Q: What does r²SCAN+rVV10 give for MgAl$_{2}$B$_{2}$ in P$\bar{3}$m1, trigonal?
A: The cell volume per atom is 13.4 Å³/atom.

Task: estimate the r2SCAN result for the (001) surface of Pt2GeP2S in Pm.
Answer: γ$_{surf}$ 1.28 J/m²

Q: What does HSE06 give for Ti$_{3}$O$_{4}$(TeO$_{3}$)$_{2}$ in P$\bar{1}$, triclinic?
A: The theoretical direct band gap is 4.02 eV, the theoretical electronic band gap E$_{g}$ with SOC included is 3.85 eV, the crystal density is 5.10 g/cc and the energy relative to competing phases is 37 meV/atom.

Task: estimate the r²SCAN+U result for Sr$_{2}$WO$_{5}$ in P2$_{1}$2$_{1}$2$_{1}$, orthorhombic (temperature: 300).
Answer: maximum directional κ$_{L}$ at 300 K from the r2SCAN+U phonon Boltzmann transport equation 1.48 W/m·K, average lattice thermal conductivity of the isotopically pure crystal at 300 K (BTE, r2SCAN+U) 1.10 W/m·K, Γ$_{4ph}$/Γ$_{total}$ of heat-carrying phonons at 300 K (r2SCAN+U, BTE) 17.9 %, phonon mean free path at 50% cumulative lattice thermal conductivity at 300 K (BTE, r2SCAN+U) 1.4 nm, a-axis lattice thermal conductivity κ$_{lat}$ at 300 K (r2SCAN+U, phonon BTE) 0.85 W/m·K and lattice contribution to the thermal conductivity along b at 300 K (Peierls–Boltzmann equation, r2SCAN with a Hubbard U correction) 0.95 W/m·K

Q: What does r2SCAN give for In$_{3}$AsS$_{2}$ in Immm, orthorhombic?
A: The current spin polarization P (majority minus minority) is 0.00 %, the ħω_p (minimum over directions) is 4.40 eV, the largest principal value of the plasma frequency tensor is 6.38 eV, the electron mean free path–resistivity product λρ_0 is 17.9 10⁻¹⁶ Ω m², the ρ$_{0λ}$ along the optimal transport axis is 12.2 10⁻¹⁶ Ω m² and the ρ$_{0λ}$ along the worst transport axis is 25.0 10⁻¹⁶ Ω m².

Task: estimate the r²SCAN+U result for PuWO$_{6}$ in R$\bar{3}$, rhombohedral.
Answer: min. optical phonon freq. 115 cm⁻¹

Q: What does PBEsol give for Mg2HfTiN4 in R-3m?
A: The cell volume per atom is 10.4 Å³/atom.

Q: What does r2SCAN give for PrNi5P2 in Immm?
A: The electrical resistivity due to phonon scattering at 300 K in the direction of highest conductivity, calculated with r²SCAN is 44.89 μΩ cm.

Task: estimate the r2SCAN result for Y$_{4}$TaN$_{5}$ in I4, tetragonal.
Answer: formation enthalpy -1.78 eV/atom

Task: estimate the r2SCAN result for ordered ZnSnAs$_{0.5}$P$_{1.5}$ (010) in C2, monoclinic.
Answer: γ$_{surf}$ 0.87 J/m²

Q: What does r2SCAN give for Al$_{7}$O$_{3}$N$_{5}$ in R3m, rhombohedral?
A: The r2SCAN high-frequency relative permittivity is 3.85.

Q: What does TASK give for YWO$_{3}$N in P4$_{1}$, tetragonal?
A: The theoretical difference between the minimum direct gap and the fundamental gap with the TASK functional is 0.00 eV.